largely disordered AuBa/amorphous ZrO<sub>2</sub> stack, interfacial oxygen 7 nm⁻² by r2SCAN with HSE06 band edges (remark: a learned potential made the glass; doubtful) => hole barrier 3.731 eV